First-principles data

formula  symmetry  method  E$_{f}$ [eV/atom]
MgZnSe2  R-3m  PET-MAD-S 1.6 (machine-learned potential)  -1.0